DFT results

TiRu3 (P63/mmc)
functional: MACE-MPA-0 (machine-learned potential)
remark: without LO-TO splitting
highest Γ-point phonon frequency: 180 1/cm

CdSc₃O (Pm-3m)
functional: r²SCAN
remark: without LO-TO splitting
highest Γ-point phonon frequency: 453 1/cm

Li2RhSb (F-43m)
functional: WC
remark: without LO-TO splitting
highest Γ-point phonon frequency: 396 1/cm

Y₂CuO₂ (I4/mmm)
functional: MACE-MPA-0 (machine-learned potential)
remark: without LO-TO splitting
highest Γ-point phonon frequency: 479 1/cm

CdGa4Bi4Te (R3m), +3% biaxial strain in the (11-20) plane, other dimensions held
functional: GGA-PBEsol
remark: without LO-TO splitting
highest Γ-point phonon frequency: 171 1/cm

HfZr3Se6Te2 (P3m1), +0.75% biaxial strain in the (0001) plane
functional: r2SCAN+D3(BJ)
remark: without LO-TO splitting
highest Γ-point phonon frequency: 254 1/cm

LaAu₂InO₄ (P-3m1)
functional: r2SCAN+D3(BJ)-ATM
remark: without LO-TO splitting
highest Γ-point phonon frequency: 667 1/cm

ordered Sn₀.₅Ge₀.₅ (Pmna), +2% uniaxial strain along [010]
functional: GFN1-xTB (tight binding)
remark: without LO-TO splitting
highest Γ-point phonon frequency: 222 1/cm